Computed values

hybrid DFT (HSE06) run on Ni8Sb2P (No. 12) finished: electronic DOS in a window of about ±0.4 eV centered on the Fermi energy = 0.316 states/eV per atom
DFT (r2SCAN) run on Cr2B (No. 70), (001) biaxial strain, ε∥ = +3.6%, ε⊥ = 0 finished: electronic DOS in a window of about ±0.4 eV centered on the Fermi energy = 0.807 states/eV per atom, energy difference ΔE with respect to the unstrained lattice = 52.41 meV/atom, mean biaxial stress (tension positive) = 23.12 GPa
DFT (r2SCAN) run on Cu4Ag2Al9 (No. 2) finished: electronic DOS in a window of about ±0.4 eV centered on the Fermi energy = 0.296 states/eV per atom, energy relative to the ordered C2 structure = 0.171 meV/atom
rSCAN run on SnSi5C3Ge3 (No. 156) (remark: doubtful) finished: electronic DOS in a window of about ±0.4 eV centered on the Fermi energy = 0.217 states/eV per atom
rev-vdW-DF2 run on B2NAs (P3m1) finished: electronic DOS in a window of about ±0.4 eV centered on the Fermi energy = 0.208 states/eV per atom
DFT (PBEsol) run on Bi2SbS4 (No. 74), +2% uniaxial strain parallel to [100] finished: electronic DOS in a window of about ±0.4 eV centered on the Fermi energy = 0.342 states/eV per atom, energy difference ΔE with respect to the unstrained lattice = 0.442 meV/atom, uniaxial stress (tension positive) = 0.144 GPa
r2SCAN+rVV10 run on Zr3HfSe2Te6 (P2/m), +2.4% biaxial strain in the (010) plane finished: electronic DOS in a window of about ±0.4 eV centered on the Fermi energy = 0.211 states/eV per atom, energy difference ΔE with respect to the unstrained lattice = 5.963 meV/atom, mean biaxial stress (tension positive) = 1.326 GPa
HSEsol run on Mo2ReSnS8 (No. 6) finished: electronic DOS in a window of about ±0.4 eV centered on the Fermi energy = 0.207 states/eV per atom
AM05 run on LaSb2 (P4/nmm) finished: electronic DOS in a window of about ±0.4 eV centered on the Fermi energy = 0.654 states/eV per atom
DFT (r2SCAN) run on Lu6TaO12 (R-3), -3% biaxial strain in the (0001) plane, other dimensions held finished: electronic DOS in a window of about ±0.4 eV centered on the Fermi energy = 0.414 states/eV per atom, energy difference ΔE with respect to the unstrained lattice = 35.02 meV/atom, mean biaxial stress (tension positive) = -14.92 GPa
DFT (r2SCAN) run on CoNiGa2 (No. 99) (remark: doubtful: the cells may be in different spin or electronic states, so their differences needn't come from the stated change) finished: electronic DOS in a window of about ±0.4 eV centered on the Fermi energy = 0.488 states/eV per atom, energy relative to the P4/mmm ordering with 11% unlike pairs = 12.78 meV/atom
DFT (r2SCAN) run on YMn2C2 (No. 139), ferromagnetic (110) planes stacked antiferromagnetically finished: electronic DOS in a window of about ±0.4 eV centered on the Fermi energy = 0.787 states/eV per atom, largest on-site spin moment = 0.848 Bohr magnetons, energy difference ΔE with respect to the ferromagnetically initialised state = 207.6 meV per Mn atom
TM run on PtPd2Sn (No. 123) finished: electronic DOS in a window of about ±0.4 eV centered on the Fermi energy = 0.374 states/eV per atom
hybrid DFT (HSE06) run on Ti3NbSe8 (No. 164) finished: electronic DOS in a window of about ±0.4 eV centered on the Fermi energy = 0.264 states/eV per atom
DFT (r2SCAN) run on Hf4Co2NiPt (Pmm2) finished: electronic DOS in a window of about ±0.4 eV centered on the Fermi energy = 0.682 states/eV per atom
r2SCAN+rVV10+SOC run on Pd5Ag2Cu2Sn3 (No. 44) finished: electronic DOS in a window of about ±0.4 eV centered on the Fermi energy = 0.365 states/eV per atom
DFT (r2SCAN) run on TiCuAgF8 (No. 156), at a pressure of 4 GPa (remark: doubtful) finished: electronic DOS in a window of about ±0.4 eV centered on the Fermi energy = 0.129 states/eV per atom, largest on-site spin moment = 0.827 Bohr magnetons
vdW-DF run on Fe3N2 (I4/mmm), spins ferromagnetic finished: electronic DOS in a window of about ±0.4 eV centered on the Fermi energy = 0.885 states/eV per atom, spin polarization P close to the Fermi level = -21.77 %, largest on-site spin moment = 2.506 Bohr magnetons
hybrid DFT (HSE06) run on WCrSi4C6 (No. 156), (0001) biaxial strain, ε∥ = +2.4%, ε⊥ = 0 finished: electronic DOS in a window of about ±0.4 eV centered on the Fermi energy = 0.130 states/eV per atom, spin polarization P close to the Fermi level = 18.94 %, largest on-site spin moment = 2.430 Bohr magnetons
TM run on Ag2As2SeS (No. 7) finished: electronic DOS in a window of about ±0.4 eV centered on the Fermi energy = 0.436 states/eV per atom
DFT (r2SCAN) run on La2Fe4AsPN2 (Amm2), spins ferromagnetic finished: electronic DOS in a window of about ±0.4 eV centered on the Fermi energy = 0.712 states/eV per atom, spin polarization P close to the Fermi level = -27.38 %, largest on-site spin moment = 2.327 Bohr magnetons
DFT (r2SCAN) run on HfNbF6 (No. 123), P4/mmm atomic arrangement with 67% mixed pairs finished: electronic DOS in a window of about ±0.4 eV centered on the Fermi energy = 0.675 states/eV per atom, energy relative to the ordered Fm-3m structure = -1.795 meV/atom
DFT-LDA run on BaV5O8 (P4/m) finished: electronic DOS in a window of about ±0.4 eV centered on the Fermi energy = 0.348 states/eV per atom
DFT (PBEsol) run on Ru5NiSi6 (No. 12), +1% uniaxial strain parallel to [010] finished: electronic DOS in a window of about ±0.4 eV centered on the Fermi energy = 0.433 states/eV per atom, energy difference ΔE with respect to the unstrained lattice = 0.766 meV/atom, uniaxial stress (tension positive) = 2.180 GPa